tetragonal zinc diarsenide in P4$_{3}$2$_{1}$2, Si-for-As substitution, site 8b, x/a = 0.17, y/b = 0.69, z/c = 0.45 | r²SCAN with HSE06 band edges | PL FWHM (300 K, electron capture, initial charge 0): 0.18 eV
monoclinic Dy$_{2}$OS$_{2}$ in P2$_{1}$/c, N-for-O substitution, growth conditions most conducive to defect formation | r²SCAN with HSE06 band edges | formation energy ΔE$_{f}$ with the Fermi level at the center of the bandgap: 0.68 eV
Ba3In2Al3 in P63/mmc, (10-10) surface, ending in 2 Ba over 2 Al and, on the other side, ending in 2 Al over Al | r2SCAN | surface energy γ̄ (mean of top and bottom surfaces): 0.71 J/m^2 | average isotropic surface stress (positive = tensile): 0.2 N/m
Mg2CdSe3 in Cc, (010) surface, ending in MgCdSe2 over Mg2Se2, from the bulk band edges | HSE06 | E$_{vac}$ − E$_{VBM}$: 6.79 eV
triclinic LuMoO$_{4}$Br(01$\bar{1}$) surface in P$\bar{1}$, outermost layer O, subsurface Br and Lu | r2SCAN | half the trace of the surface stress tensor (tensile positive): 0.3 N/m
Zn$_{2.333}$Ni$_{0.667}$V$_{2}$O$_{8}$ in Cmce, random mixed crystal | r²SCAN+U | average Ni–O bond length: 2.07 Å | average Zn–O bond length: 2.09 Å
cubic Sr$_{3}$BiN in Pm$\bar{3}$m, C-for-Bi substitution | r²SCAN+rVV10 with HSE06 band edges | zero-phonon transition energy for electron capture by the q = 0 defect: 0.47 eV | reorganization energy for electron capture by the q = 0 defect: 0.38 eV | average phonon energy for electron capture in charge state 0: 27 meV | Huang–Rhys factor S (lower bound, electron capture, q = 0): 14.2 | classical CC-diagram barrier to nonradiative electron trapping by a defect of charge 0: 0.01 eV
monoclinic cadmium arsenate in P2$_{1}$/c, Mo-for-As substitution, Wyck. 4e, frac. coords [0.39, 0.09, 0.19] | DD-RSH-CAM | trap level E$_{t}$ − E$_{v}$ (+1/0): 5.30 eV | trap depth E$_{c}$ − E$_{t}$ (+1/0): 0.04 eV
BaLa2O4 in Pnma, (100) surface, ending in half a plane of Ba over O | r2SCAN | outward displacement of the outermost Ba atoms relative to the slab centre: -0.17 Å
tetragonal Fe$_{3}$Co in P4/mmm, neutral Fe vacancy, 1a site (0, 0, 0), Fe-rich conditions | r2SCAN | formation energy: 2.02 eV
BaBiBS4 in C2/m, Cr on Bi's site, in the growth that favours it most | r²SCAN with HSE06 band edges | formation energy ΔE$_{f}$ with the Fermi level at the center of the bandgap: 1.11 eV
PdSeO3 in P21/m, interstitial O, in equilibrium with the phases into which the crystal would decompose | r²SCAN+rVV10 with HSE06 band edges (remark: further charges may be stable) | formation energy ΔE$_{f}$ with the Fermi level at the center of the bandgap: 2.25 eV
tetragonal GaCrTaO$_{6}$(110) surface in P4$_{2}$nm, outermost layer 3 O, subsurface Ga$_{2}$Cr$_{2}$Ta$_{2}$O$_{6}$ | r2SCAN | surface energy σ: 0.82 J/m^2
kyanite-type Al$_{2}$GeO$_{5}$ in P$\bar{1}$, Ge-on-Al antisite defect, Wyck. 2i, x/a = 0.04, y/b = 0.32, z/c = 0.3 | r²SCAN with HSE06 band edges | number of unpaired electrons per defect of charge +1: 0.00 | number of unpaired electrons per defect of charge 0: 1 | number of unpaired electrons per defect of charge -1: 0.00
wurtzite gallium nitride, diffusion of interstitial Al, q = +3 | RPA+ on HSE06's orbitals (remark: this method missed its lab check) | hopping barrier within the (0 0 1) plane: 1.32 eV
trigonal LiYbCu$_{2}$P$_{2}$(10$\bar{1}$0) surface in P$\bar{3}$m1, outermost layer a half-occupied layer of LiYb, subsurface CuP | r2SCAN | outward displacement of the outermost Li atoms relative to the slab centre: -0.34 Å | outward displacement of the outermost Yb atoms relative to the slab centre: -0.23 Å
M-terbium tantalate, O vacancy, Wyckoff site 8f, x = 0.24, y = 0.47, z = 0.21 | DD-RSH-CAM (remark: 4f levels left out) | trap level E$_{t}$ − E$_{v}$ (+2/+1): 4.25 eV | trap depth E$_{c}$ − E$_{t}$ (+2/+1): 2.72 eV | trap level E$_{t}$ − E$_{v}$ (+1/0): 4.66 eV | trap depth E$_{c}$ − E$_{t}$ (+1/0): 2.31 eV | trap level E$_{t}$ − E$_{v}$ (0/−1): 5.96 eV | trap depth E$_{c}$ − E$_{t}$ (0/−1): 1.02 eV
normal spinel magnesium orthotitanate, O vacancy, growth conditions most conducive to defect formation | r²SCAN with HSE06 band edges | formation energy at the VBM for charge state +2: -4.41 eV | formation energy at the VBM for charge state +1: -1.98 eV | formation energy at the VBM for charge state 0: 2.25 eV | formation energy at the VBM for charge state -1: 8.63 eV
rhombohedral Ca$_{8}$AsP$_{3}$I$_{4}$ in R$\bar{3}$m, Ca vacancy, direct coordinates 0 0 0.27, Wyckoff symbol 6c | r²SCAN+rVV10 with HSE06 band edges | trap level E$_{t}$ − E$_{v}$ (−1/−2): 1.10 eV | trap depth E$_{c}$ − E$_{t}$ (−1/−2): 1.17 eV
rhombohedral strontium cyanate(11$\bar{2}$0) surface in R3c, outermost layer O, subsurface O and Sr, from the bulk band edges | HSE06 | EA: 0.78 eV
tetragonal Ni$_{12}$P$_{5}$(100) surface, outermost layer Ni, subsurface P | r2SCAN | E$_{vac}$ − E$_{F}$: 4.81 eV
orthorhombic YMg$_{2}$Pt(001) surface in Cmcm, outermost layer Mg, subsurface YPt | r2SCAN | E$_{vac}$ − E$_{F}$: 3.20 eV
CaMgSe2 in R-3m, Mg vacancy, in the growth that favours it most | r²SCAN with HSE06 band edges | formation energy at the VBM for charge state +2: 1.72 eV | formation energy at the VBM for charge state -1: 2.80 eV | formation energy at the VBM for charge state -2: 3.37 eV
monoclinic BiIn$_{2}$GaS$_{6}$(001) surface in P2$_{1}$/m, outermost layer S, subsurface S and Bi, from the bulk band edges | r²SCAN+rVV10 | E$_{vac}$ − E$_{VBM}$: 6.33 eV